Simulation summary

According to r²SCAN+D3(BJ)-ATM, the YGe2NbO6(010) surface (Amm2) (6.2 Å film) has a surface energy of 0.74 J/m².
At the r2SCAN level, a neutral missing magnesium atom (v_Mg) in Ba2Mg3Al (R-3m) (24-atom cell, from the pure elements) shows an E_form of 0.85 eV.
At the PBEsol level, a neutral titanium-on-zirconium antisite defect (Ti_Zr) in Ti4Zr2C5 (R-3m) (33-atom cell, from the pure elements) shows an E_form of 0.71 eV.
According to HSE06, AgAu3O6 (P1) has a volume of 13.2 Å³ per atom.
According to PET-MAD-S 1.6 (machine-learned potential), the Pd4AuSn(110) surface (C2/m) (14.2 Å film) has a surface energy of 1.53 J/m².
According to PBEsol+D3(BJ), a neutral As-on-Ga antisite (next to 4 As) in InGa5P3As3 (Pmm2) (24-atom cell, from the pure elements) (remark: doubtful: it includes the strain energy of another functional's geometry) has an E_form of 1.99 eV.
At the PBEsol level, Ir substituting for Ru in Y3RuO7 (C2221) (1 in 4) (remark: not the ground state; doubtful) shows a maximum site-projected spin moment of 1.624 Bohr magnetons.
At the PBEsol level, the (101) surface of Ba2Sr4Bi3O2 (I4/mmm) (9.9 Å film) shows an electron work function of 2.84 eV.
At the r2SCAN level, the CdInSbS(11-20) surface (R3m) (4.4 Å film) shows a ⟨dNN⟩ of 2.560 Å, an extent of the slab's atomic coordinates along the surface normal of 3.299 Å and a shortest nearest-neighbor distance of 2.487 Å.
At the MS-PBEl level, SrMg5 (P6/mmm) shows a N(E) within ~0.4 eV of EF of 0.522 states/eV per atom.
According to PBEsol, a neutral strontium self-interstitial (Sr_i) in SrAg3Se3 (R-3) (28-atom cell) has a N(E) within ~0.4 eV of EF of 0.432 states/eV per atom.
At the r²SCAN+SOC level, a lead dopant on an aluminum site (Pb_Al) in Nb2AlC MAX phase (1 in 8) shows a N(E) within ~0.4 eV of EF of 0.360 states/eV per atom.
At the r2SCAN level, the Ca2AuO2Br(11-20) surface (R-3m) (3.8 Å film) shows a surface energy of 0.69 J/m².
According to r2SCAN, the YbCuSb2(101) surface (P4/nmm) (11.7 Å film) (remark: doubtful) has a surface energy of 0.67 J/m².
According to r2SCAN, a neutral Ca vacancy in CsRbCa2Bi2 (P4mm) (24-atom cell) has a total magnetization of the cell of 2 Bohr magnetons and a maximum site-projected spin moment of 0.285 Bohr magnetons.
According to PBEsol, a (001) film of NbV6Mo2 (about 9 Å thick (on the ordered crystal's own axes)) has a unit cell dimension a of 3.038 Å, a unit-cell edge length b of 9.538 Å, a ⟨dNN⟩ of 2.503 Å and a thickness between the outermost atoms of 7.354 Å.
According to HSE06, a neutral O vacancy (site 6 of 9) in La2Y2Sc2O9 (Cm) (30-atom cell, from the pure elements) (remark: doubtful: it includes the strain energy of another functional's geometry) has an E_form of 6.26 eV.
At the HISS level, the (100) surface of RbAgO2 (C2/c) (6.5 Å film) shows an electron affinity of 1.17 eV.
At the SevenNet-0 (machine-learned potential) level, ThZrTiO6 (Cm) shows a volume of 14.2 Å³ per atom.
According to HISS, a (11-20)-cut slab of CaPtAl2 (about 9 Å thick (on the ordered crystal's own axes)) has a N(E) within ~0.2 eV of EF of 0.368 states/eV per atom.
At the PBEsol+DMFT level, a neutral missing cobalt atom (v_Co) in Ta4CoP (P4/mcc) (24-atom cell) shows a maximum long-time d-shell magnetic moment in the paramagnetic phase of 0.114 Bohr magnetons and a largest equal-time local magnetic moment of any d shell of 1.455 Bohr magnetons.
At the SCAN+rVV10 level, Ge2Bi3SbTe8 (Cm) (remark: doubtful: it includes the strain energy of another functional's geometry) shows an E_mix (ref. GeSb2Te4 and GeBi2Te4, both R3m) of 0.856 meV/atom.
According to PBEsol, ZrTi4N2 (R-3m) has a N(E) within ~0.4 eV of EF of 0.901 states/eV per atom.
At the LDA level, the InGaBi2(110) surface (I-42d) (9.2 Å film) shows an electron affinity of 3.98 eV.
At the PBEsol level, a niobium dopant on a silicon site (Nb_Si) in SiO2 (silica) (P6322) (1 in 12) (remark: doubtful: the cell's symmetry or starting geometry may have kept it from a lower structure) shows a ΔE_sub of 2.76 eV.
According to WC, Fe6BSiGe (P-6) has a volume of 10.8 Å³ per atom.
At the HSE06 level, Ca5Ga (P4/mmm) (remark: doubtful: it includes the strain energy of another functional's geometry) shows a formation energy from the elements of -0.14 eV per atom.
According to SG4, the In4PAs3(10-10) surface (R-3m) (5.7 Å film) (remark: doubtful: it includes the strain energy of another functional's geometry) has a surface energy of 0.55 J/m².
According to PBEsol, a neutral missing thallium atom (v_Tl) (9-fold site) in Tl3FeCl5 (Fmmm) (36-atom cell) has a computed maximum gap around the Fermi energy of 1.125 eV and a computed E_gap (HOMO-LUMO) of 0.000 eV.
According to r²SCAN+D3(BJ)-ATM, the (10-10) surface of CaPd2Sn (P63/mmc) (3.9 Å film) (remark: doubtful) has a N(E) within ~0.2 eV of EF of 0.586 states/eV per atom.
At the CAM-B3LYP level, a molybdenum dopant on a chromium site (Mo_Cr) in SrMnCr2O8 (P-3) (1 in 6) (remark: not the ground state) shows a computed maximum gap around the Fermi energy of 5.308 eV, a computed E_gap (HOMO-LUMO) of 5.308 eV, a total magnetization of the cell of 15 Bohr magnetons and a maximum site-projected spin moment of 4.261 Bohr magnetons.
At the HSEsol level, an ultrathin sheet of HgGaTeI (P3m1) (1 layer) shows a computed electronic band gap of 2.32 eV.